Relaxed structures from a DFT study of N on O's site next to Y on Hf's site in HfZrO4 (Pc); polar orthorhombic phase, Hf and Zr in alternate (001) planes, at a 3-fold site of O

They can include metastable forms, forms that only their symmetry keeps from distorting, and reference structures, such as a clean host or a free molecule. Many lattices were held, and may come from another functional. Learned potentials proposed many of the starting structures, and made any amorphous part.

A supercell with the defect (15 Hf, 1 N, 63 O, 1 Y and 16 Zr atoms, charge +2), relaxed in r2SCAN:
96
Lattice="10.5309 0 -0.0159 -0.0154 5.0511 10.1562 5.2654 -10.1022 -0.008" pbc="T T T"
Hf 10.683 -3.922 0.005
Hf 8.059 -1.21 -0.012
O 6.6 -5.271 1.224
O 3.979 -4.783 1.247
O 4.097 0.152 1.23
O 11.961 -5.277 1.28
O 9.29 -5.032 1.276
O 1.36 -0.25 1.266
O 6.676 -0.204 1.255
O 9.24 0.101 1.324
O 14.074 -7.314 1.703
O 11.15 -7.933 1.817
O 5.93 -2.929 1.796
O 11.172 -2.942 1.825
O 8.586 -2.264 1.775
O 3.271 -2.077 1.877
O 8.065 -7.273 1.983
Zr 7.716 -3.91 2.526
Zr 12.975 -3.818 2.511
Zr 10.317 -1.229 2.54
Zr 2.59 0.773 2.515
Zr 7.726 1.166 2.514
N 6.772 -7.518 2.641
Zr 10.45 -6.205 2.617
Zr 5.017 -6.058 2.589
Zr 5.172 -1.24 2.553
O 6.496 -5.188 3.847
O 11.764 -5.218 3.82
O 3.849 -4.843 3.817
O 9.143 -4.828 3.822
O 1.223 -0.194 3.835
O 6.503 -0.171 3.806
O 9.099 0.193 3.828
O 3.914 0.129 3.872
O 7.141 -7.782 4.029
O 12.417 -7.864 4.295
O 15.079 -7.257 4.294
O 7.171 -2.829 4.322
O 9.768 -7.242 4.356
O 12.432 -2.862 4.369
O 4.549 -2.203 4.381
O 9.805 -2.169 4.385
Hf 13.348 -6.23 5.081
Hf 8.106 -6.114 5.111
Hf 5.457 -3.847 5.123
Hf 10.71 -3.846 5.088
Hf 2.813 -1.217 5.132
Hf 8.052 -1.178 5.087
Hf 10.622 1.126 5.075
Hf 5.452 1.186 5.079
O 6.706 -5.193 6.338
O 11.955 -5.242 6.324
O 14.599 -4.874 6.319
O 9.322 -4.85 6.334
O 6.687 -0.155 6.318
O 11.933 -0.18 6.323
O 4.033 0.211 6.338
O 9.321 0.188 6.345
O 0.739 2.215 6.751
O 3.313 2.886 6.85
O 8.61 2.854 6.836
O 5.954 -2.865 6.907
O 11.202 -2.895 6.911
O 3.306 -2.178 6.889
O 8.575 -2.146 6.907
O 5.957 2.182 6.874
Zr 15.653 -6.25 7.591
Zr 10.372 -6.229 7.607
Zr 12.995 -3.891 7.606
Zr 5.082 -1.158 7.599
Zr 10.36 -1.198 7.633
Zr 2.459 1.191 7.607
Zr 7.732 1.197 7.601
Zr 7.734 -3.848 7.661
O 6.548 -5.328 8.837
O 14.316 -4.959 8.829
O 11.741 -5.254 8.879
O 9.135 -4.852 8.885
O 6.494 -0.18 8.861
O 11.745 -0.2 8.887
O 9.111 0.201 8.886
O 3.846 0.258 8.877
O 4.498 -2.055 9.361
O 7.133 2.179 9.423
O 9.793 2.816 9.414
O 4.504 2.867 9.431
O 12.442 -2.873 9.45
O 7.186 -2.845 9.459
O 9.768 -2.18 9.5
O 1.872 2.151 9.46
Y 5.309 -3.899 10.094
Hf 10.707 -3.88 10.115
Hf 7.992 -1.132 10.073
Hf 13.338 -1.145 10.105
Hf 5.401 1.171 10.109
Hf 2.777 3.853 10.096

A supercell with the defect (15 Hf, 1 N, 63 O, 1 Y and 16 Zr atoms, charge +2), relaxed in HSE06:
96
Lattice="10.5309 0 -0.0159 -0.0154 5.0511 10.1562 5.2654 -10.1022 -0.008" pbc="T T T"
Hf 10.683 -3.918 0.011
Hf 8.058 -1.214 -0.002
O 6.609 -5.258 1.233
O 4.096 0.152 1.245
O 11.972 -5.261 1.286
O 9.301 -5.048 1.279
O 3.991 -4.794 1.258
O 1.368 -0.241 1.269
O 6.682 -0.193 1.26
O 9.246 0.092 1.331
O 14.076 -7.321 1.702
O 11.162 -7.915 1.805
O 5.946 -2.907 1.783
O 11.189 -2.926 1.811
O 8.601 -2.281 1.761
O 3.286 -2.098 1.854
O 8.037 -7.289 1.976
Zr 7.712 -3.904 2.535
Zr 12.978 -3.819 2.518
Zr 10.316 -1.232 2.545
Zr 2.58 0.775 2.526
Zr 7.725 1.164 2.523
N 6.775 -7.516 2.642
Zr 10.458 -6.2 2.626
Zr 5.015 -6.065 2.601
Zr 5.165 -1.239 2.56
O 6.484 -5.176 3.847
O 11.755 -5.204 3.824
O 3.836 -4.861 3.819
O 9.134 -4.838 3.822
O 1.206 -0.182 3.835
O 6.489 -0.159 3.806
O 9.087 0.181 3.833
O 3.898 0.115 3.878
O 7.145 -7.768 4.007
O 12.415 -7.856 4.283
O 15.076 -7.267 4.289
O 9.77 -7.25 4.337
O 7.165 -2.818 4.307
O 12.425 -2.849 4.351
O 4.542 -2.219 4.36
O 9.798 -2.18 4.367
Hf 13.35 -6.237 5.091
Hf 8.114 -6.117 5.119
Hf 5.459 -3.843 5.133
Hf 10.714 -3.838 5.096
Hf 2.816 -1.226 5.144
Hf 8.053 -1.184 5.096
Hf 10.618 1.125 5.085
Hf 5.452 1.191 5.087
O 6.725 -5.179 6.34
O 11.972 -5.23 6.332
O 9.34 -4.865 6.337
O 14.618 -4.89 6.326
O 11.948 -0.17 6.328
O 6.702 -0.143 6.325
O 4.049 0.195 6.348
O 9.335 0.176 6.352
O 0.753 2.225 6.741
O 8.625 2.837 6.827
O 3.328 2.87 6.837
O 11.22 -2.877 6.897
O 5.972 -2.846 6.891
O 3.326 -2.2 6.875
O 8.594 -2.165 6.892
O 5.972 2.2 6.861
Zr 15.655 -6.261 7.598
Zr 10.372 -6.231 7.616
Zr 12.994 -3.893 7.617
Zr 5.082 -1.162 7.613
Zr 10.36 -1.201 7.643
Zr 2.459 1.192 7.613
Zr 7.728 1.203 7.609
Zr 7.734 -3.845 7.668
O 6.538 -5.318 8.835
O 14.31 -4.968 8.833
O 11.729 -5.241 8.88
O 9.123 -4.861 8.888
O 6.483 -0.168 8.868
O 11.734 -0.191 8.891
O 3.834 0.246 8.884
O 9.098 0.191 8.887
O 4.483 -2.073 9.35
O 12.43 -2.864 9.436
O 7.169 -2.829 9.438
O 1.862 2.163 9.437
O 7.122 2.192 9.406
O 9.785 2.806 9.399
O 4.494 2.859 9.416
O 9.755 -2.191 9.485
Y 5.307 -3.908 10.092
Hf 10.705 -3.876 10.126
Hf 13.34 -1.153 10.116
Hf 7.986 -1.13 10.075
Hf 5.399 1.177 10.121
Hf 2.774 3.848 10.1

A supercell with the defect (15 Hf, 1 N, 63 O, 1 Y and 16 Zr atoms, charge +2), relaxed in PBEsol:
96
Lattice="10.5309 0 -0.0159 -0.0154 5.0511 10.1562 5.2654 -10.1022 -0.008" pbc="T T T"
Hf 10.683 -3.921 0.005
Hf 8.059 -1.211 -0.013
O 6.6 -5.27 1.231
O 4.097 0.152 1.236
O 11.961 -5.271 1.287
O 9.29 -5.037 1.282
O 3.979 -4.779 1.254
O 1.354 -0.251 1.269
O 6.674 -0.203 1.261
O 9.238 0.107 1.326
O 14.063 -7.307 1.711
O 11.154 -7.927 1.811
O 5.936 -2.924 1.791
O 11.178 -2.936 1.822
O 8.593 -2.268 1.77
O 3.275 -2.078 1.873
O 8.05 -7.28 1.975
Zr 7.713 -3.913 2.522
Zr 12.974 -3.817 2.509
Zr 10.314 -1.224 2.536
Zr 2.583 0.77 2.518
Zr 7.721 1.167 2.513
N 6.77 -7.513 2.643
Zr 10.455 -6.2 2.619
Zr 5.013 -6.06 2.587
Zr 5.168 -1.237 2.55
O 6.499 -5.194 3.849
O 11.768 -5.216 3.824
O 3.851 -4.842 3.821
O 9.146 -4.824 3.824
O 1.219 -0.195 3.84
O 6.5 -0.171 3.809
O 9.094 0.193 3.829
O 3.912 0.129 3.878
O 7.146 -7.781 4.017
O 12.418 -7.867 4.291
O 15.082 -7.257 4.29
O 7.172 -2.834 4.313
O 9.772 -7.237 4.351
O 12.435 -2.864 4.363
O 4.55 -2.203 4.372
O 9.806 -2.165 4.378
Hf 13.351 -6.232 5.08
Hf 8.111 -6.11 5.112
Hf 5.459 -3.849 5.119
Hf 10.712 -3.843 5.086
Hf 2.816 -1.218 5.132
Hf 8.051 -1.18 5.084
Hf 10.62 1.123 5.077
Hf 5.452 1.186 5.079
O 6.706 -5.193 6.345
O 11.955 -5.243 6.33
O 14.6 -4.876 6.325
O 9.324 -4.849 6.341
O 6.687 -0.156 6.325
O 11.933 -0.18 6.331
O 4.034 0.208 6.348
O 9.32 0.185 6.351
O 0.743 2.216 6.749
O 8.616 2.848 6.832
O 3.318 2.88 6.846
O 5.959 -2.861 6.9
O 11.208 -2.891 6.907
O 3.313 -2.185 6.888
O 8.58 -2.152 6.9
O 5.962 2.185 6.873
Zr 15.651 -6.251 7.587
Zr 10.37 -6.228 7.606
Zr 12.992 -3.894 7.603
Zr 5.079 -1.161 7.602
Zr 10.357 -1.197 7.633
Zr 2.457 1.188 7.607
Zr 7.729 1.194 7.599
Zr 7.733 -3.848 7.66
O 6.544 -5.328 8.838
O 14.316 -4.96 8.829
O 11.739 -5.255 8.881
O 9.132 -4.854 8.888
O 6.491 -0.182 8.864
O 11.742 -0.2 8.891
O 9.109 0.201 8.888
O 3.843 0.252 8.881
O 12.442 -2.875 9.442
O 7.182 -2.848 9.447
O 4.501 -2.061 9.366
O 7.133 2.176 9.416
O 9.794 2.819 9.408
O 4.503 2.866 9.424
O 9.765 -2.181 9.489
O 1.871 2.149 9.453
Y 5.311 -3.912 10.084
Hf 10.708 -3.88 10.113
Hf 7.989 -1.134 10.07
Hf 13.339 -1.147 10.107
Hf 5.402 1.17 10.108
Hf 2.778 3.853 10.095

A supercell with the defect (15 Hf, 1 N, 63 O, 1 Y and 16 Zr atoms, charge +2), relaxed in RPBE:
96
Lattice="10.5309 0 -0.0159 -0.0154 5.0511 10.1562 5.2654 -10.1022 -0.008" pbc="T T T"
Hf 10.682 -3.925 -0.001
O 6.59 -5.285 1.22
O 3.965 -4.768 1.244
O 4.092 0.157 1.219
O 11.95 -5.292 1.277
O 9.276 -5.023 1.275
O 1.339 -0.257 1.259
O 6.666 -0.216 1.252
O 9.237 0.12 1.316
O 14.066 -7.307 1.722
O 11.139 -7.944 1.831
O 11.159 -2.954 1.847
O 5.917 -2.942 1.817
O 8.576 -2.249 1.795
O 3.256 -2.06 1.904
O 8.071 -7.277 1.984
Zr 7.714 -3.914 2.513
Zr 12.971 -3.822 2.502
Zr 5.169 -1.234 2.542
Zr 10.314 -1.223 2.53
Zr 2.584 0.763 2.501
Zr 7.721 1.165 2.501
N 6.766 -7.527 2.635
Zr 10.443 -6.206 2.605
Zr 5.015 -6.057 2.573
O 6.504 -5.202 3.838
O 11.773 -5.236 3.809
O 3.861 -4.826 3.809
O 9.151 -4.814 3.812
O 1.23 -0.215 3.831
O 6.512 -0.187 3.797
O 9.106 0.206 3.814
O 3.921 0.148 3.863
O 7.141 -7.802 4.03
O 12.431 -7.885 4.305
O 15.09 -7.24 4.302
O 7.192 -2.854 4.339
O 9.775 -7.226 4.364
O 12.455 -2.89 4.389
O 4.57 -2.177 4.4
O 9.824 -2.146 4.401
Hf 13.348 -6.23 5.07
Hf 8.102 -6.112 5.101
Hf 5.456 -3.849 5.112
Hf 10.708 -3.848 5.079
Hf 2.813 -1.216 5.124
Hf 8.051 -1.177 5.078
Hf 10.622 1.126 5.065
Hf 5.451 1.185 5.071
O 11.934 -5.258 6.319
O 6.684 -5.209 6.338
O 14.58 -4.86 6.315
O 9.302 -4.833 6.331
O 6.669 -0.17 6.316
O 11.917 -0.19 6.32
O 4.016 0.223 6.335
O 9.304 0.201 6.341
O 0.729 2.206 6.766
O 5.937 -2.881 6.931
O 11.188 -2.909 6.932
O 3.291 -2.163 6.918
O 8.559 -2.133 6.929
O 5.945 2.171 6.893
O 3.301 2.893 6.862
O 8.599 2.866 6.853
Zr 10.364 -6.224 7.595
Zr 15.649 -6.244 7.581
Zr 12.991 -3.899 7.591
Zr 5.078 -1.156 7.591
Zr 10.356 -1.194 7.621
Zr 2.453 1.186 7.599
Zr 7.728 1.193 7.591
Zr 7.727 -3.852 7.651
O 6.551 -5.338 8.833
O 14.328 -4.942 8.82
O 6.503 -0.192 8.848
O 11.751 -5.271 8.868
O 9.142 -4.841 8.873
O 11.753 -0.213 8.877
O 9.121 0.216 8.877
O 3.853 0.268 8.865
O 4.54 -2.028 9.396
O 7.155 2.157 9.44
O 9.813 2.835 9.427
O 4.522 2.883 9.443
O 7.21 -2.877 9.478
O 12.471 -2.897 9.465
O 9.79 -2.16 9.509
O 1.889 2.13 9.477
Y 5.314 -3.898 10.084
Hf 10.71 -3.88 10.101
Hf 7.994 -1.139 10.061
Hf 13.341 -1.147 10.097
Hf 5.404 1.168 10.1
Hf 8.049 3.845 10.134
Hf 2.777 3.853 10.09
